Within HSE06, a Mg substitutional on Si paired with a P substitutional on C in 4H-silicon carbide (4H polytype, charge +2, spin 3/2, on the quasi-cubic site of C and the quasi-cubic site of Si, about C3v symmetry, nucleus: Si with 4 C at 1.85 to 1.88 Å, 1.85 Å from the atom with the most spin, mean of 6 alike) (remark: the isotropic part lacks core polarization) is found to have an isotropic hyperfine constant a(²⁹Si) of 10.5 MHz and a ²⁹Si dipolar hyperfine coupling T (A∥ = a_iso + 2T) of -0.19 MHz.
An Ag substitutional in diamond cubic silicon (charge +1, spin 1, about Cs symmetry, nucleus: Si with 3 Si at 2.33 to 2.36 Å and 1 Ag at 2.47 Å, 4.12 Å from the atom with the most spin, mean of 2 alike) was studied in DD-PBE0 on HSE06 geometries (remark: the ground state is unsure; the isotropic part lacks core polarization), where its isotropic hyperfine constant a(²⁹Si) equals -36.4 MHz and its ²⁹Si dipolar hyperfine coupling T (A∥ = a_iso + 2T) equals -15.1 MHz.